First-principles data

According to ωB97X-D3(BJ), the gas-phase protolysis Rh(MeCp)(chd) + HCOOH → Rh(HCOO)(chd) + MeCpH (MeCpH: 1-methylcyclopentadiene, chd: 1,3-cyclohexadiene) has an internuclear separation of the reacting Rh–C bond in the first reactant of 2.20 Å, a Mayer bond index for the Rh-C bond that reacts in the first reactant of 1.85, a Hirshfeld stockholder charge of the first reactant's rhodium atom of 0.33 e, a separation between the H and O atoms of the second reactant's reacting bond of 0.97 Å and a Mayer's bond order for the reacting hydrogen-oxygen bond in the second-listed reactant of 0.95.